First-principles data

According to r²SCAN+rVV10, GdRhI (P-3m1) has a nearest neighbours (Rh–Rh) of 2.47 Å, a nearest neighbours (Gd–Rh) of 3.02 Å and a nearest neighbours (Gd–I) of 3.21 Å. At the r²SCAN shifted to the HSE06 gap level, AgHgF4 (I4/mcm) shows a refractive index at 589 nm (across c) of 1.84 and a refractive index at 589 nm (along c) of 1.99.